Relaxed structures from a DFT study of Os on Ru's site at the coherent twin boundary on (10-11) in Ru (P63/mmc)

They can include metastable forms and reference structures, such as a clean host or a free molecule. Learned potentials proposed many of the starting structures, and made any amorphous part.

A guest at one site (OsRu251), relaxed in r2SCAN:
252
Lattice="0 -9.7272 0 9.465 4.8636 0 0 0 37.0777" pbc="T T T"
Ru 0 -4.648 0.803
Ru 2.704 -4.648 0.803
Ru 5.409 -4.647 0.803
Ru 8.113 -4.647 0.803
Ru 1.352 0.216 0.803
Ru 4.056 0.216 0.803
Ru 6.761 0.216 0.803
Ru 0 -7.267 1.144
Ru 2.704 -7.267 1.144
Ru 1.352 -2.403 1.144
Ru 4.056 -2.403 1.144
Ru 6.761 -2.403 1.144
Ru 5.408 2.461 1.144
Ru 8.113 2.461 1.144
Ru 4.056 -5.772 2.85
Ru 8.113 -0.908 2.85
Ru 1.352 -5.771 2.852
Ru 6.761 -5.772 2.851
Ru 0 -0.908 2.85
Ru 2.704 -0.908 2.85
Ru 5.409 -0.908 2.851
Ru 1.352 -8.395 3.197
Ru 0 -3.529 3.197
Ru 2.705 -3.529 3.197
Ru 5.408 -3.53 3.198
Ru 8.113 -3.529 3.197
Ru 4.057 1.334 3.197
Ru 6.761 1.334 3.198
Ru -0.001 -6.908 4.918
Ru 2.705 -6.908 4.918
Ru 5.409 -6.906 4.919
Ru 1.352 -2.044 4.919
Ru 4.056 -2.044 4.917
Ru 6.761 -2.043 4.919
Ru 8.113 2.819 4.917
Ru 1.352 -4.661 5.24
Ru 4.058 -4.659 5.237
Ru 6.761 -4.661 5.239
Ru 9.463 -4.663 5.238
Ru 2.706 0.2 5.238
Ru 5.408 0.203 5.239
Ru 8.111 0.205 5.237
Ru 1.352 -8.034 6.936
Ru 0 -3.171 6.94
Ru 2.705 -3.171 6.94
Ru 5.408 -3.17 6.938
Ru 8.11 -3.172 6.937
Ru 4.06 1.692 6.937
Ru 6.761 1.694 6.938
Ru 2.708 -5.748 7.33
Ru 5.409 -5.749 7.33
Ru 1.352 -0.888 7.328
Ru 4.056 -0.884 7.328
Ru 6.76 -0.885 7.33
Ru 9.461 -0.885 7.33
Ru 8.114 3.98 7.328
Os 1.352 -6.944 9.217
Ru 4.059 -6.941 9.217
Ru 1.352 -4.317 9.217
Ru 4.058 -4.317 9.217
Ru 6.761 -4.318 9.217
Ru 9.461 -4.315 9.217
Ru 0 -2.077 9.217
Ru 2.704 -2.077 9.217
Ru 5.406 -2.079 9.217
Ru 8.11 -2.077 9.217
Ru 2.708 0.548 9.217
Ru 5.409 0.545 9.217
Ru 8.111 0.546 9.217
Ru 6.763 2.785 9.217
Ru 2.708 -5.748 11.104
Ru 5.409 -5.749 11.104
Ru 1.352 -0.888 11.106
Ru 4.056 -0.884 11.105
Ru 6.76 -0.885 11.104
Ru 9.461 -0.885 11.104
Ru 8.114 3.98 11.105
Ru 1.352 -8.034 11.498
Ru 0 -3.171 11.494
Ru 2.705 -3.171 11.494
Ru 5.408 -3.17 11.495
Ru 8.11 -3.172 11.496
Ru 4.06 1.692 11.496
Ru 6.761 1.694 11.495
Ru 1.352 -4.661 13.194
Ru 4.058 -4.659 13.197
Ru 6.761 -4.661 13.194
Ru 9.463 -4.663 13.196
Ru 2.706 0.2 13.196
Ru 5.408 0.203 13.194
Ru 8.111 0.205 13.197
Ru -0.001 -6.908 13.515
Ru 2.705 -6.908 13.515
Ru 5.409 -6.906 13.515
Ru 1.352 -2.044 13.515
Ru 4.056 -2.044 13.516
Ru 6.761 -2.043 13.515
Ru 8.113 2.819 13.516
Ru 1.352 -8.395 15.236
Ru 0 -3.529 15.236
Ru 2.705 -3.529 15.236
Ru 5.408 -3.53 15.236
Ru 8.113 -3.529 15.236
Ru 4.057 1.334 15.236
Ru 6.761 1.334 15.236
Ru 1.352 -5.771 15.581
Ru 4.056 -5.772 15.583
Ru 6.761 -5.772 15.582
Ru 0 -0.908 15.583
Ru 2.704 -0.908 15.583
Ru 5.409 -0.908 15.582
Ru 8.113 -0.908 15.583
Ru 0 -7.267 17.289
Ru 2.704 -7.267 17.289
Ru 1.352 -2.403 17.29
Ru 4.056 -2.403 17.29
Ru 6.761 -2.403 17.29
Ru 5.408 2.461 17.29
Ru 8.113 2.461 17.29
Ru 0 -4.648 17.631
Ru 2.704 -4.648 17.631
Ru 5.409 -4.647 17.63
Ru 8.113 -4.647 17.631
Ru 1.352 0.216 17.63
Ru 4.056 0.216 17.631
Ru 6.761 0.216 17.63
Ru 1.352 -6.138 19.344
Ru 4.057 -6.138 19.344
Ru 6.761 -6.138 19.344
Ru 0 -1.274 19.344
Ru 2.704 -1.274 19.344
Ru 5.409 -1.274 19.344
Ru 8.113 -1.274 19.344
Ru 0 -8.382 19.685
Ru 1.352 -3.519 19.685
Ru 4.056 -3.519 19.685
Ru 6.761 -3.519 19.685
Ru 2.704 1.345 19.685
Ru 5.409 1.345 19.685
Ru 8.113 1.345 19.685
Ru 0 -5.014 21.392
Ru 2.704 -5.014 21.392
Ru 5.409 -5.014 21.392
Ru 8.113 -5.014 21.392
Ru 4.056 -0.15 21.392
Ru 1.352 -0.15 21.392
Ru 6.761 -0.15 21.392
Ru 1.352 -7.256 21.738
Ru 4.056 -7.256 21.738
Ru 0 -2.392 21.738
Ru 2.704 -2.392 21.738
Ru 5.408 -2.392 21.738
Ru 8.113 -2.392 21.738
Ru 6.761 2.472 21.738
Ru 0 -8.742 23.459
Ru 1.352 -3.878 23.459
Ru 4.056 -3.878 23.459
Ru 6.761 -3.878 23.459
Ru 2.704 0.986 23.459
Ru 5.409 0.986 23.459
Ru 8.113 0.986 23.459
Ru 0 -6.124 23.78
Ru 2.704 -6.124 23.78
Ru 5.409 -6.124 23.78
Ru 1.352 -1.261 23.78
Ru 4.056 -1.261 23.78
Ru 6.761 -1.261 23.78
Ru 8.113 3.603 23.78
Ru 1.352 -7.614 25.479
Ru 4.056 -7.614 25.479
Ru 0 -2.751 25.479
Ru 2.704 -2.751 25.479
Ru 5.409 -2.751 25.479
Ru 8.113 -2.751 25.479
Ru 6.761 2.113 25.479
Ru 1.352 -5.036 25.869
Ru 4.056 -5.036 25.869
Ru 6.761 -5.036 25.869
Ru 0 -0.173 25.869
Ru 2.704 -0.173 25.869
Ru 5.409 -0.173 25.869
Ru 8.113 -0.173 25.869
Ru 1.352 -8.706 27.756
Ru 0 -6.466 27.756
Ru 2.704 -6.466 27.756
Ru 5.409 -6.466 27.756
Ru 0 -3.842 27.756
Ru 2.704 -3.842 27.756
Ru 5.408 -3.842 27.756
Ru 8.113 -3.842 27.756
Ru 1.352 -1.602 27.756
Ru 4.056 -1.602 27.756
Ru 6.761 -1.602 27.756
Ru 4.056 1.021 27.756
Ru 6.761 1.021 27.756
Ru 8.113 3.261 27.756
Ru 1.352 -5.036 29.642
Ru 4.056 -5.036 29.642
Ru 6.761 -5.036 29.642
Ru 0 -0.173 29.642
Ru 2.704 -0.173 29.642
Ru 5.409 -0.173 29.642
Ru 8.113 -0.173 29.642
Ru 1.352 -7.614 30.032
Ru 4.056 -7.614 30.032
Ru 0 -2.751 30.032
Ru 2.704 -2.751 30.032
Ru 5.409 -2.751 30.032
Ru 8.113 -2.751 30.032
Ru 6.761 2.113 30.032
Ru 0 -6.124 31.731
Ru 2.704 -6.124 31.731
Ru 5.409 -6.124 31.731
Ru 1.352 -1.261 31.731
Ru 4.056 -1.261 31.731
Ru 6.761 -1.261 31.731
Ru 8.113 3.603 31.731
Ru 0 -8.742 32.052
Ru 1.352 -3.878 32.052
Ru 4.056 -3.878 32.052
Ru 6.761 -3.878 32.052
Ru 2.704 0.986 32.052
Ru 5.409 0.986 32.052
Ru 8.113 0.986 32.052
Ru 1.352 -7.256 33.773
Ru 4.056 -7.256 33.773
Ru 0 -2.392 33.773
Ru 2.704 -2.392 33.773
Ru 5.408 -2.392 33.773
Ru 8.113 -2.392 33.773
Ru 6.761 2.472 33.773
Ru 0 -5.014 34.119
Ru 2.704 -5.014 34.119
Ru 5.409 -5.014 34.119
Ru 8.113 -5.014 34.119
Ru 4.056 -0.15 34.119
Ru 1.352 -0.15 34.119
Ru 6.761 -0.15 34.119
Ru 0 -8.382 35.826
Ru 1.352 -3.519 35.826
Ru 4.056 -3.519 35.826
Ru 6.761 -3.519 35.826
Ru 2.704 1.345 35.826
Ru 5.409 1.345 35.826
Ru 8.113 1.345 35.826
Ru 1.352 -6.138 36.167
Ru 4.057 -6.138 36.167
Ru 6.761 -6.138 36.167
Ru 0 -1.274 36.167
Ru 2.704 -1.274 36.167
Ru 5.409 -1.274 36.167
Ru 8.113 -1.274 36.167

A guest at one site (OsRu251), relaxed in r2SCAN:
252
Lattice="0 -9.7272 0 9.465 4.8636 0 0 0 37.0777" pbc="T T T"
Ru 0 -4.647 0.804
Ru 2.704 -4.647 0.803
Ru 5.409 -4.647 0.804
Ru 8.113 -4.647 0.804
Ru 1.352 0.216 0.804
Ru 4.056 0.216 0.804
Ru 6.76 0.216 0.804
Ru 0 -7.266 1.145
Ru 2.704 -7.267 1.145
Ru 1.352 -2.403 1.145
Ru 4.057 -2.403 1.145
Ru 6.761 -2.403 1.145
Ru 5.408 2.461 1.145
Ru 8.113 2.461 1.145
Ru 1.352 -5.771 2.852
Ru 4.056 -5.771 2.852
Ru 6.76 -5.772 2.853
Ru 0 -0.908 2.852
Ru 2.704 -0.909 2.852
Ru 5.409 -0.908 2.852
Ru 8.113 -0.908 2.853
Ru 1.352 -8.393 3.199
Ru 0 -3.53 3.198
Ru 2.704 -3.531 3.198
Ru 5.409 -3.53 3.198
Ru 8.112 -3.53 3.198
Ru 4.056 1.334 3.199
Ru 6.761 1.334 3.198
Ru -0.001 -6.907 4.919
Ru 2.704 -6.907 4.92
Ru 5.409 -6.907 4.919
Ru 1.353 -2.044 4.919
Ru 4.056 -2.044 4.919
Ru 6.76 -2.044 4.92
Ru 8.113 2.82 4.92
Ru 0.001 -9.524 5.241
Ru 1.352 -4.661 5.24
Ru 4.057 -4.661 5.24
Ru 6.762 -4.661 5.24
Ru 2.704 0.203 5.238
Ru 5.407 0.203 5.241
Ru 8.112 0.203 5.24
Ru 1.355 -8.034 6.94
Ru 0 -3.172 6.94
Ru 2.704 -3.168 6.937
Ru 5.409 -3.172 6.94
Ru 8.113 -3.171 6.939
Ru 4.054 1.693 6.94
Ru 6.761 1.693 6.939
Ru 0.001 -5.75 7.328
Ru 2.704 -5.746 7.33
Ru 5.408 -5.75 7.328
Ru 1.351 -0.881 7.333
Ru 4.058 -0.881 7.333
Ru 6.761 -0.886 7.331
Ru 8.112 3.978 7.331
Ru 0.003 -9.185 9.217
Ru 1.351 -6.941 9.217
Ru 4.058 -6.941 9.217
Ru 1.347 -4.319 9.217
Ru 4.061 -4.319 9.217
Ru 6.756 -4.32 9.217
Ru 2.704 -2.086 9.217
Ru 5.41 -2.081 9.217
Ru 8.114 -2.081 9.217
Os 2.704 0.542 9.217
Ru 5.406 0.542 9.217
Ru 8.118 0.543 9.217
Ru 6.76 2.783 9.217
Ru 9.463 2.783 9.217
Ru 0.001 -5.75 11.105
Ru 2.704 -5.746 11.103
Ru 5.408 -5.75 11.105
Ru 1.351 -0.881 11.101
Ru 4.058 -0.881 11.101
Ru 6.761 -0.886 11.103
Ru 8.112 3.978 11.103
Ru 1.355 -8.034 11.493
Ru 0 -3.172 11.493
Ru 2.704 -3.168 11.496
Ru 5.409 -3.172 11.493
Ru 8.113 -3.171 11.494
Ru 4.054 1.693 11.493
Ru 6.761 1.693 11.494
Ru 0.001 -9.524 13.193
Ru 1.352 -4.661 13.193
Ru 4.057 -4.661 13.193
Ru 6.762 -4.661 13.193
Ru 2.704 0.203 13.196
Ru 5.407 0.203 13.193
Ru 8.112 0.203 13.193
Ru -0.001 -6.907 13.515
Ru 2.704 -6.907 13.513
Ru 5.409 -6.907 13.515
Ru 1.353 -2.044 13.514
Ru 4.056 -2.044 13.514
Ru 6.76 -2.044 13.514
Ru 8.113 2.82 13.514
Ru 1.352 -8.393 15.235
Ru 0 -3.53 15.235
Ru 2.704 -3.531 15.236
Ru 5.409 -3.53 15.235
Ru 8.112 -3.53 15.235
Ru 4.056 1.334 15.235
Ru 6.761 1.334 15.235
Ru 1.352 -5.771 15.582
Ru 4.056 -5.771 15.582
Ru 6.76 -5.772 15.581
Ru 0 -0.908 15.582
Ru 2.704 -0.909 15.582
Ru 5.409 -0.908 15.582
Ru 8.113 -0.908 15.581
Ru 0 -7.266 17.289
Ru 2.704 -7.267 17.289
Ru 1.352 -2.403 17.289
Ru 4.057 -2.403 17.289
Ru 6.761 -2.403 17.288
Ru 5.408 2.461 17.289
Ru 8.113 2.461 17.288
Ru 0 -4.647 17.63
Ru 2.704 -4.647 17.63
Ru 5.409 -4.647 17.63
Ru 8.113 -4.647 17.63
Ru 1.352 0.216 17.629
Ru 4.056 0.216 17.629
Ru 6.76 0.216 17.63
Ru 1.352 -6.138 19.343
Ru 4.057 -6.138 19.343
Ru 6.761 -6.138 19.343
Ru 0 -1.274 19.343
Ru 2.704 -1.274 19.343
Ru 5.408 -1.274 19.343
Ru 8.113 -1.274 19.343
Ru 0 -8.382 19.684
Ru 1.352 -3.519 19.684
Ru 4.056 -3.519 19.684
Ru 6.761 -3.519 19.684
Ru 2.704 1.345 19.684
Ru 5.409 1.345 19.684
Ru 8.113 1.345 19.684
Ru 0 -5.013 21.391
Ru 2.704 -5.014 21.391
Ru 5.409 -5.013 21.391
Ru 8.113 -5.013 21.391
Ru 1.352 -0.15 21.391
Ru 4.056 -0.15 21.391
Ru 6.761 -0.15 21.391
Ru 1.352 -7.256 21.738
Ru 4.056 -7.256 21.738
Ru 0 -2.392 21.738
Ru 2.704 -2.392 21.738
Ru 5.409 -2.392 21.738
Ru 8.113 -2.392 21.738
Ru 6.761 2.472 21.738
Ru 0 -8.741 23.459
Ru 1.352 -3.878 23.459
Ru 4.056 -3.878 23.459
Ru 6.761 -3.878 23.459
Ru 2.704 0.986 23.459
Ru 5.409 0.986 23.459
Ru 8.113 0.986 23.459
Ru 0 -6.124 23.779
Ru 2.704 -6.124 23.779
Ru 5.409 -6.124 23.779
Ru 1.352 -1.261 23.779
Ru 4.056 -1.261 23.779
Ru 6.761 -1.261 23.779
Ru 8.113 3.603 23.779
Ru 1.352 -7.614 25.479
Ru 4.056 -7.614 25.479
Ru 0 -2.751 25.479
Ru 2.704 -2.751 25.479
Ru 5.409 -2.751 25.479
Ru 8.113 -2.751 25.479
Ru 6.761 2.113 25.479
Ru 1.352 -5.036 25.869
Ru 4.056 -5.036 25.869
Ru 6.761 -5.036 25.869
Ru 0 -0.173 25.869
Ru 2.704 -0.173 25.869
Ru 5.409 -0.173 25.869
Ru 8.113 -0.173 25.869
Ru 1.352 -8.706 27.756
Ru 0 -6.466 27.756
Ru 2.704 -6.466 27.756
Ru 5.409 -6.466 27.756
Ru 0 -3.842 27.756
Ru 2.704 -3.842 27.756
Ru 5.409 -3.842 27.756
Ru 8.113 -3.842 27.756
Ru 1.352 -1.602 27.756
Ru 4.056 -1.602 27.756
Ru 6.761 -1.602 27.756
Ru 4.056 1.021 27.756
Ru 6.761 1.021 27.756
Ru 8.113 3.261 27.756
Ru 1.352 -5.036 29.642
Ru 4.056 -5.036 29.642
Ru 6.761 -5.036 29.642
Ru 0 -0.173 29.642
Ru 2.704 -0.173 29.642
Ru 5.409 -0.173 29.642
Ru 8.113 -0.173 29.642
Ru 1.352 -7.614 30.032
Ru 4.056 -7.614 30.032
Ru 0 -2.751 30.033
Ru 2.704 -2.751 30.032
Ru 5.409 -2.751 30.033
Ru 8.113 -2.751 30.032
Ru 6.761 2.113 30.032
Ru 0 -6.124 31.732
Ru 2.704 -6.124 31.732
Ru 5.409 -6.124 31.732
Ru 1.352 -1.261 31.732
Ru 4.056 -1.261 31.732
Ru 6.761 -1.261 31.732
Ru 8.113 3.603 31.732
Ru 0 -8.741 32.052
Ru 1.352 -3.878 32.052
Ru 4.056 -3.878 32.052
Ru 6.761 -3.878 32.052
Ru 2.704 0.986 32.052
Ru 5.409 0.986 32.052
Ru 8.113 0.986 32.052
Ru 1.352 -7.256 33.773
Ru 4.056 -7.256 33.773
Ru 0 -2.392 33.773
Ru 2.704 -2.392 33.773
Ru 5.409 -2.392 33.773
Ru 8.113 -2.392 33.773
Ru 6.761 2.472 33.773
Ru 0 -5.013 34.12
Ru 2.704 -5.014 34.12
Ru 5.409 -5.013 34.12
Ru 8.113 -5.013 34.12
Ru 1.352 -0.15 34.12
Ru 4.056 -0.15 34.12
Ru 6.761 -0.15 34.12
Ru 0 -8.382 35.827
Ru 1.352 -3.519 35.827
Ru 4.056 -3.519 35.827
Ru 6.761 -3.519 35.827
Ru 2.704 1.345 35.827
Ru 5.409 1.345 35.827
Ru 8.113 1.345 35.827
Ru 1.352 -6.138 36.168
Ru 4.057 -6.138 36.168
Ru 6.761 -6.138 36.168
Ru 0 -1.274 36.168
Ru 2.704 -1.274 36.168
Ru 5.408 -1.274 36.168
Ru 8.113 -1.274 36.168

A guest at one site (OsRu251), relaxed in r2SCAN:
252
Lattice="0 -9.7272 0 9.465 4.8636 0 0 0 37.0777" pbc="T T T"
Ru 0 -4.647 0.803
Ru 2.704 -4.647 0.804
Ru 5.409 -4.647 0.803
Ru 8.113 -4.648 0.803
Ru 1.352 0.216 0.803
Ru 4.056 0.216 0.803
Ru 6.761 0.216 0.803
Ru 0 -7.266 1.144
Ru 2.704 -7.267 1.144
Ru 1.352 -2.403 1.145
Ru 4.056 -2.403 1.145
Ru 6.761 -2.403 1.145
Ru 5.408 2.461 1.144
Ru 8.113 2.461 1.145
Ru 1.352 -5.771 2.852
Ru 4.057 -5.771 2.852
Ru 6.76 -5.771 2.851
Ru 0 -0.908 2.85
Ru 2.704 -0.909 2.852
Ru 5.408 -0.908 2.85
Ru 8.113 -0.908 2.851
Ru 1.352 -8.394 3.198
Ru 2.704 -3.53 3.198
Ru 5.41 -3.528 3.196
Ru 8.113 -3.53 3.198
Ru 4.057 1.333 3.198
Ru 6.76 1.333 3.198
Ru 9.464 1.336 3.196
Ru 2.704 -6.905 4.919
Ru 5.411 -6.909 4.917
Ru 1.352 -2.044 4.919
Ru 4.057 -2.044 4.919
Ru 6.761 -2.044 4.919
Ru 9.463 -2.045 4.917
Ru 8.113 2.82 4.919
Ru 0 -9.525 5.237
Ru 1.349 -4.661 5.242
Ru 4.059 -4.661 5.242
Ru 6.76 -4.661 5.24
Ru 2.704 0.203 5.24
Ru 5.409 0.202 5.237
Ru 8.114 0.202 5.24
Ru 1.349 -8.033 6.941
Ru 2.704 -3.172 6.939
Ru 5.411 -3.167 6.939
Ru 8.113 -3.171 6.939
Ru 4.059 1.694 6.941
Ru 6.76 1.693 6.939
Ru 9.462 1.696 6.939
Ru 0 -5.748 7.327
Os 2.704 -5.75 7.33
Ru 5.408 -5.748 7.327
Ru 1.351 -0.885 7.331
Ru 4.058 -0.885 7.331
Ru 6.758 -0.885 7.33
Ru 8.116 3.978 7.33
Ru 0 -9.184 9.218
Ru 1.35 -6.946 9.222
Ru 4.059 -6.946 9.222
Ru 1.356 -4.322 9.209
Ru 4.053 -4.322 9.209
Ru 6.762 -4.32 9.215
Ru 0.001 -2.081 9.217
Ru 2.704 -2.076 9.217
Ru 5.408 -2.081 9.217
Ru 8.113 -2.08 9.217
Ru 2.704 0.542 9.218
Ru 5.409 0.543 9.218
Ru 8.112 0.544 9.215
Ru 6.76 2.784 9.217
Ru 2.704 -5.751 11.107
Ru -0.001 -5.748 11.104
Ru 5.409 -5.748 11.104
Ru 1.353 -0.886 11.105
Ru 4.055 -0.886 11.105
Ru 6.762 -0.886 11.103
Ru 8.111 3.978 11.103
Ru 1.352 -8.035 11.498
Ru 2.704 -3.171 11.493
Ru 5.41 -3.17 11.496
Ru 8.113 -3.172 11.494
Ru 4.056 1.692 11.498
Ru 6.76 1.692 11.494
Ru 9.464 1.694 11.496
Ru -0.001 -9.525 13.194
Ru 1.352 -4.661 13.194
Ru 4.056 -4.661 13.194
Ru 6.762 -4.662 13.194
Ru 2.704 0.202 13.195
Ru 5.409 0.203 13.194
Ru 8.112 0.202 13.194
Ru 0 -6.907 13.515
Ru 2.704 -6.907 13.516
Ru 5.409 -6.907 13.515
Ru 1.352 -2.044 13.514
Ru 4.056 -2.044 13.514
Ru 6.76 -2.045 13.514
Ru 8.113 2.819 13.514
Ru 1.352 -8.393 15.236
Ru 0 -3.53 15.236
Ru 2.704 -3.53 15.236
Ru 5.409 -3.53 15.236
Ru 8.113 -3.53 15.236
Ru 4.056 1.334 15.236
Ru 6.761 1.334 15.236
Ru 1.352 -5.772 15.582
Ru 4.057 -5.772 15.582
Ru 6.761 -5.772 15.582
Ru 0 -0.908 15.582
Ru 2.704 -0.908 15.582
Ru 5.409 -0.908 15.582
Ru 8.113 -0.908 15.582
Ru 0 -7.266 17.289
Ru 2.704 -7.267 17.289
Ru 1.352 -2.403 17.289
Ru 4.057 -2.403 17.289
Ru 6.761 -2.403 17.289
Ru 5.409 2.461 17.289
Ru 8.113 2.461 17.289
Ru 0 -4.648 17.63
Ru 2.704 -4.647 17.63
Ru 5.409 -4.648 17.63
Ru 8.113 -4.648 17.63
Ru 1.352 0.216 17.63
Ru 4.056 0.216 17.63
Ru 6.761 0.216 17.63
Ru 1.352 -6.138 19.344
Ru 4.056 -6.138 19.344
Ru 6.761 -6.138 19.344
Ru 0 -1.274 19.344
Ru 2.704 -1.274 19.344
Ru 5.408 -1.274 19.344
Ru 8.113 -1.274 19.344
Ru 0 -8.382 19.685
Ru 1.352 -3.519 19.685
Ru 4.056 -3.519 19.685
Ru 6.761 -3.519 19.685
Ru 2.704 1.345 19.685
Ru 5.409 1.345 19.685
Ru 8.113 1.345 19.685
Ru 0 -5.013 21.392
Ru 2.704 -5.013 21.392
Ru 5.409 -5.013 21.392
Ru 8.113 -5.013 21.392
Ru 1.352 -0.15 21.392
Ru 4.057 -0.15 21.392
Ru 6.761 -0.15 21.392
Ru 1.352 -7.255 21.738
Ru 4.056 -7.255 21.738
Ru 0 -2.392 21.738
Ru 2.704 -2.392 21.738
Ru 5.409 -2.392 21.738
Ru 8.113 -2.392 21.738
Ru 6.761 2.472 21.738
Ru 0 -8.741 23.459
Ru 1.352 -3.878 23.459
Ru 4.056 -3.878 23.459
Ru 6.761 -3.878 23.459
Ru 2.704 0.986 23.459
Ru 5.409 0.986 23.459
Ru 8.113 0.986 23.459
Ru 0 -6.124 23.78
Ru 2.704 -6.124 23.78
Ru 5.409 -6.124 23.78
Ru 1.352 -1.26 23.779
Ru 4.056 -1.26 23.779
Ru 6.761 -1.26 23.78
Ru 8.113 3.603 23.78
Ru 1.352 -7.614 25.479
Ru 4.056 -7.614 25.479
Ru 0 -2.75 25.479
Ru 2.704 -2.75 25.479
Ru 5.409 -2.75 25.479
Ru 8.113 -2.75 25.479
Ru 6.761 2.113 25.479
Ru 1.352 -5.036 25.869
Ru 4.056 -5.036 25.869
Ru 6.761 -5.036 25.869
Ru 0 -0.172 25.869
Ru 2.704 -0.172 25.869
Ru 5.409 -0.172 25.869
Ru 8.113 -0.172 25.869
Ru 1.352 -8.705 27.756
Ru 0 -6.465 27.755
Ru 2.704 -6.465 27.755
Ru 5.409 -6.465 27.755
Ru 0 -3.842 27.755
Ru 2.704 -3.842 27.755
Ru 5.409 -3.842 27.755
Ru 8.113 -3.842 27.755
Ru 1.352 -1.602 27.756
Ru 4.056 -1.602 27.756
Ru 6.761 -1.602 27.756
Ru 4.056 1.022 27.756
Ru 6.761 1.022 27.755
Ru 8.113 3.262 27.756
Ru 1.352 -5.036 29.642
Ru 4.056 -5.036 29.642
Ru 6.761 -5.036 29.642
Ru 0 -0.172 29.642
Ru 2.704 -0.172 29.642
Ru 5.409 -0.172 29.642
Ru 8.113 -0.172 29.642
Ru 1.352 -7.614 30.032
Ru 4.056 -7.614 30.032
Ru 0 -2.75 30.032
Ru 2.704 -2.75 30.032
Ru 5.409 -2.75 30.032
Ru 8.113 -2.75 30.032
Ru 6.761 2.113 30.032
Ru 0 -6.124 31.732
Ru 2.704 -6.124 31.731
Ru 5.409 -6.124 31.732
Ru 1.352 -1.26 31.732
Ru 4.056 -1.26 31.732
Ru 6.761 -1.26 31.731
Ru 8.113 3.603 31.731
Ru 0 -8.741 32.052
Ru 1.352 -3.878 32.052
Ru 4.056 -3.878 32.052
Ru 6.761 -3.877 32.052
Ru 2.704 0.986 32.052
Ru 5.409 0.986 32.052
Ru 8.113 0.986 32.052
Ru 1.352 -7.255 33.773
Ru 4.056 -7.255 33.773
Ru 0 -2.392 33.773
Ru 2.704 -2.392 33.773
Ru 5.409 -2.392 33.773
Ru 8.113 -2.392 33.773
Ru 6.761 2.472 33.773
Ru 0 -5.013 34.119
Ru 2.704 -5.013 34.119
Ru 5.409 -5.013 34.119
Ru 8.113 -5.013 34.119
Ru 1.352 -0.15 34.119
Ru 4.056 -0.15 34.119
Ru 6.761 -0.15 34.119
Ru 0 -8.382 35.826
Ru 1.352 -3.519 35.826
Ru 4.056 -3.519 35.826
Ru 6.761 -3.518 35.826
Ru 2.704 1.345 35.826
Ru 5.409 1.345 35.826
Ru 8.113 1.345 35.826
Ru 1.352 -6.138 36.168
Ru 4.056 -6.138 36.168
Ru 6.76 -6.137 36.167
Ru 0 -1.274 36.167
Ru 2.704 -1.274 36.167
Ru 5.408 -1.274 36.167
Ru 8.113 -1.274 36.167
